Simulation summary

At the r²SCAN level, sulvanite-type Cu3TaS4 (P-43m) shows an average linear thermal expansion coefficient at 100 K of 8.7 10⁻⁶/K, an average linear thermal expansion coefficient at 200 K of 13.2 10⁻⁶/K, an average linear thermal expansion coefficient at 300 K of 14.4 10⁻⁶/K, an average linear thermal expansion coefficient at 400 K of 14.8 10⁻⁶/K, an average linear thermal expansion coefficient at 500 K of 15.0 10⁻⁶/K and an average linear thermal expansion coefficient at 700 K of 15.2 10⁻⁶/K.